Simulation summary

Crystal, Case, Method, Remark, Result
the reaction Zn(C2H5)* + H* → Zn* + C2H6* on Ru(0001), -, harmonic transition-state theory on optB88-vdW//rev-vdW-DF2, the same calculation in rev-vdW-DF2 missed its lab check on barriers, "log10 of the forward rate constant in s⁻¹ (200 °C, per site at unit coverages) -1.1; log10 of the forward rate constant in s⁻¹ (300 °C, per site at unit coverages) 1.3; log10 of the forward rate constant in s⁻¹ (400 °C, per site at unit coverages) 3.0; log10 of the backward rate constant in s⁻¹ (300 °C, per site at unit coverages) 0.2"
the reaction CH3NC(CH3)(O)NCH3* → Me-amd* + O* on Rh(111), "Me-amd: N,N'-dimethylacetamidinate", harmonic transition-state theory on RPBE//rev-vdW-DF2, -, "log10 of the forward rate constant in s⁻¹ (200 °C) 8.4; log10 of the forward rate constant in s⁻¹ (300 °C) 9.3; log10 of the forward rate constant in s⁻¹ (400 °C) 9.9; log10 of the backward rate constant in s⁻¹ (300 °C, per site at unit coverages) -4.0"